Calculated properties

Ag3NaCl3Br [P4/mmm, No. 123]
functional: DFT (PBEsol)
hole mass (harmonic mean over directions): 0.528 m_e
shear modulus (Hill average): 10.94 GPa
Young's modulus (Hill average): 30.44 GPa
highest zone-centre vibration of the computed cell: 213.0 cm⁻¹
energy of mixing from Na4Cl3Br and Ag4Cl3Br in the Pm-3m structure: 3.506 meV/atom
Poisson's ratio (Hill average): 0.391

Li3PSe3S [Cm]
functional: HSE06 hybrid DFT
theoretical band gap: 3.11 eV

Cd3HgTe4 [R3m], +2.25% uniaxial strain along [1-100], other dimensions held
functional: B3PW91
theoretical band gap: 1.02 eV
observed: Cd0.75Hg0.25Te (alloy, F-43m): optical gap 1.15 eV (film, electrodeposited as x = 0.72, annealed at 300 C with Hg loss, optical absorption)

Sc2O3 [R-3c]
functional: DFT (PBEsol)
highest zone-centre vibration of the computed cell: 638.3 cm⁻¹

TaVP2 [Imm2, No. 44]
functional: r2SCAN+D3(BJ)-ATM
density of states within about 0.2 eV of the Fermi level: 0.212 states/eV per atom
mean Fermi velocity: 2.688 10⁵ m/s

BaO (barium oxide) [P63/mmc, No. 194], wurtzite starting geometry
functional: DFT (PBEsol)
energy relative to the rocksalt structure: 28.18 meV/atom

NbSc2LiO6 [R3, No. 146]
functional: MACE-MPA-0 (machine-learned potential)
shear modulus (Hill average): 58.22 GPa
Young's modulus (Hill average): 144.3 GPa
elastic constant C11: 211.2 GPa
elastic constant C12: 83.61 GPa
elastic constant C13: 34.51 GPa
elastic constant C33: 136.7 GPa

Ga3Al2N4P [Cm]
functional: r2SCAN meta-GGA
formation energy: -0.84 eV/atom

Mg2SrN2 [P-3m1, No. 164], uniaxial strain ∥ [1-100]: +1.5%
functional: AM05
theoretical band gap: 1.77 eV

Cd2Sn2As2BiSb [C2], -1.2% uniaxial strain along [100]
functional: r2SCAN meta-GGA
remark: without LO-TO splitting
highest zone-center phonon frequency: 203 cm-1

Al2NiCo2Mo [I4mm, No. 107]
functional: EAM (force field)
shear modulus (Hill average): 34.65 GPa
Young's modulus (Hill average): 93.83 GPa
highest zone-centre vibration of the computed cell: 304.8 cm⁻¹
energy of mixing from MoNi3Al2 and MoCo3Al2 in the P4/mmm structure: 0.440 meV/atom
Poisson's ratio (Hill average): 0.354
longitudinal speed of sound in a polycrystal: 4.838 km/s

PtLa2CaSr [P4/mmm, No. 123]
functional: MACE-MPA-0 (machine-learned potential)
formation energy: -0.45 eV/atom